Computed values

Task: estimate the r2SCAN meta-GGA result for monoclinic Cu4Ca3Si2 (C2/m, No. 12).
Answer: calculated bandgap 0.0 eV

Task: estimate the SCAN+rVV10 result for tetragonal PbSnPd4Sc4 (P4/m, No. 83) (remark: doubtful: it includes the strain energy of another functional's geometry).
Answer: heat of formation -1.0 eV per atom

Q: What does r2SCAN meta-GGA give for orthorhombic Pt17NiNb9 (Imm2, No. 44)?
A: The near-Fermi-level density of states (DOS, window half-width ≈ 0.4 eV) is 0.545 states/eV per atom.

Task: estimate the DFT (PBEsol) result for a Ru dopant on a Nb site in WC-type niobium nitride (on 1 of 18 sublattice sites).
Answer: near-Fermi-level density of states (DOS, window half-width ≈ 0.4 eV) 0.183 states/eV per atom

Task: estimate the HISS result for the (001) orthorhombic In2PdZr surface (Cmcm, No. 63) (6.9 Å slab).
Answer: near-Fermi-level density of states (DOS, window half-width ≈ 0.2 eV) 0.581 states/eV per atom

Task: estimate the DFT (PBEsol) result for monoclinic Cd7MnAs16 (C2, No. 5) (two dopants in close proximity).
Answer: total magnetization of the cell 9.997 Bohr magnetons, highest spin magnetic moment among all atomic sites 4.178 Bohr magnetons and energy of the pair relative to the two isolated defects -0.012 eV

Task: estimate the PBEsol+SOC result for rhombohedral Ni5Ba6O15 (R32, No. 155).
Answer: highest spin magnetic moment among all atomic sites 1.476 Bohr magnetons and maximum magnitude of the site-projected orbital moment 0.105 Bohr magnetons

Task: estimate the r2SCAN meta-GGA result for tetragonal IrFe8 (I4/mmm, No. 139).
Answer: calculated bandgap 0.0 eV

Task: estimate the DFT (PBEsol) result for the (111) L12 Ni3Ge surface (4.1 Å slab).
Answer: near-Fermi-level density of states (DOS, window half-width ≈ 0.2 eV) 1.479 states/eV per atom

Q: What does r2SCAN meta-GGA give for rhombohedral SnPbBiLaO6 (R3, No. 146)?
A: The effective mass of electrons is 0.84 m_e.

Task: estimate the r2SCAN meta-GGA result for monoclinic Cu8Au2Si (C2/m, No. 12).
Answer: lattice parameter a 13.28 Å, cell length b 3.751 Å, c-axis length 5.853 Å, density 11.05 g/cm³, mean distance to the closest neighbouring atom 2.504 Å and conventional-cell β 106.4 degrees

Task: estimate the HSE06 hybrid DFT result for the (001) tetragonal Pt2Rh surface (I41/amd, No. 141) (17.4 Å slab).
Answer: calculated bandgap 0.0 eV